CaZnO2 (No. 123) / PBEsol / heat of formation -2.05 eV per atom
Sn2Y2Cu2As3P (No. 8) / r2SCAN / volumetric mass density 5.835 g/cm^3 / average nearest-neighbor distance ⟨dNN⟩ 2.589 Å / a-axis length 15.96 Å / length of lattice vector b 4.083 Å / c 7.047 Å / lattice angle β of the conventional cell 98.36 deg
HfSiC2 (No. 26) / BLYP / conduction-band effective mass 0.98 m_0
CsVS2 (No. 15), uniaxial [010] strain of -3%, laterally clamped / SevenNet-l3i5 (machine-learned potential) (remark: without LO-TO splitting) / highest-frequency Γ mode without LO–TO splitting 453 cm^-1
Zr3Bi2 (R-3m) / OFR2 / volume per atom 25.3 Å3/atom
Cs2AuI (No. 160) / r2SCAN / conduction-band effective mass 0.42 m_0
La6SbAs2Te3 (No. 12) / PET-MAD-S 1.6 (machine-learned potential) / polycrystalline shear modulus in the Voigt-Reuss-Hill approximation 29.03 GPa / Young's modulus (Voigt–Reuss–Hill average) 74.45 GPa / highest zone-center phonon frequency of the computed cell 153.4 cm^-1 / ΔE_mix vs. P4/mmm La2AsTe and P4/mmm La2SbTe -3.842 meV per atom / ν (Hill average) 0.282 / longitudinal wave velocity of the polycrystalline aggregate 3.901 km/s
Fe2Ni2In (No. 166) / PBEsol / volume per atom 12.6 Å3/atom
AgAlGeSe3S (No. 1) / PBEsol / conduction-band effective mass 0.19 m_0
In2Ga3P4Sb (R3m), -0.8% biaxial strain in the (0001) plane / PET-MAD-S 1.6 (machine-learned potential) / lowest zone-center optical phonon frequency (negative if imaginary) 38.90 cm^-1
InAlSe2 (C2/c) / PET-MAD-S 1.6 (machine-learned potential) / compression modulus 21 GPa
Cs2NaTaTeSe3 (Cm) / PBEsol / ⟨ε∞⟩ 4.722 / isotropically averaged refractive index n(λ → ∞) 2.173
NaLa2TaS2O4 (No. 1) / r2SCAN (remark: doubtful) / hole effective mass (harmonic mean over directions) 0.963 m_0
CdPb3S4 (No. 221) / MACE-MPA-0 (machine-learned potential) (remark: doubtful: the cell and its end members may not have kept one structure) / ΔE_mix vs. Fm-3m PbS and Fm-3m CdS 46.40 meV per atom
AgBC4N4 (No. 215) / ωB97X / theoretical minimum vertical band gap 11.30 eV
Cs2KLaI6 (No. 225) / HSE06 / highest zone-center phonon frequency of the computed cell 140.7 cm^-1